Simulation summary

reaction RuCp2* → Ru(cyclo[CCHCHCHCH])(Cp)* + H* on Ru(10-15) precovered with 8.9 CO per nm², 1.69 nm² cell
functional: rev-vdW-DF2
remark: this method missed its lab check on clean surfaces' barriers; an adsorbate's ring lies on the surface, and has nearly left its metal
activation barrier from the adsorbed reactant: 1.07 eV

elementary step CCF3* + * → CCF2* + F* on Rh(100)
functional: RPBE//rev-vdW-DF2
activation barrier from the adsorbed reactant: 1.07 eV

reaction Ir(Me-amd)(CO)2* → Ir(CO)2* + Me-amd* on Ir(111) precovered with 23.0 B per nm², 1.61 nm² cell, Me-amd: N,N'-dimethylacetamidinate
functional: optB88-vdW//rev-vdW-DF2
remark: the same calculation in rev-vdW-DF2 missed its lab check on clean surfaces' barriers; the layer has a lower arrangement that the search missed; the barrier may be far too high, as the path may not begin at the reactant's lowest pose; the search may have missed a lower arrangement of the layer; DFT didn't follow the whole path
activation barrier from the adsorbed reactant: 1.30 eV
energy of the transition state relative to the gas-phase reactant: -1.89 eV